- Co2NiAgAl4 [Pmmm], -1% uniaxial strain along [100]: DFT (PBE) N(E) within ~0.2 eV of E_F 0.392 states/eV per atom, spin polarization near the Fermi level 5.51 %, largest atomic spin magnetic moment 0.575 μB
- MoTaW2 [P4/mmm], on the lattice of TiTaW2: MS2 N(E) within ~0.2 eV of E_F 0.366 states/eV per atom, mean Fermi velocity ⟨v_F⟩ 8.009 10⁵ m/s